Calculated properties

compound, space group, method, remark, result
Y₂AuTe, Cmcm, Boltzmann equation in the hybrid HSE06, -, wave-like tunneling fraction of κ_L at 300 K from the Boltzmann transport equation with HSE06 3.67 %; mean ratio of phonon linewidth to phonon frequency at 300 K from the Boltzmann equation with HSE06 force constants 1.30 %
ordered CdGe₀.₅Si₀.₅P₂, I-4, Boltzmann equation in the hybrid HSE06, -, "wave-like tunneling fraction of κ_L at 300 K from the Boltzmann transport equation with HSE06 0.00 %; κ_L,max/κ_L,min at 300 K (HSE06, BTE) 1.07; min. principal κ_L (300 K, BTE, HSE06) 13.52 W/(m K); mean ratio of phonon linewidth to phonon frequency at 300 K from the Boltzmann equation with HSE06 force constants 0.80 %; Tr(κ_ph)/3 at 300 K at the HSE06 level 14.18 W/(m K)"
La₂TiO₅, Pnma, Boltzmann equation in the hybrid HSE06, -, wave-like tunneling fraction of κ_L at 300 K from the Boltzmann transport equation with HSE06 18.29 %; mean ratio of phonon linewidth to phonon frequency at 300 K from the Boltzmann equation with HSE06 force constants 4.04 %; Tr(κ_ph)/3 at 300 K at the HSE06 level 3.1 W/(m K)
InSbTe₂, R3m, Boltzmann equation in the hybrid HSE06+D3, relaxed again to a volume 10% smaller than its try's, wave-like tunneling fraction of κ_L at 300 K from the Boltzmann transport equation with HSE06 14.00 %; mean ratio of phonon linewidth to phonon frequency at 300 K from the Boltzmann equation with HSE06 force constants 3.97 %